aluminium (Al) (Fm-3m, no. 225), randomly distributed Zn_Al substitutional defects, 25.0 per 100 lattice sites by DFT (PBEsol) => d_min(Zn–Zn) 2.74 Å, minimum interatomic distance r_min for Zn-Al pairs 2.73 Å, d_min(Al–Al) 2.76 Å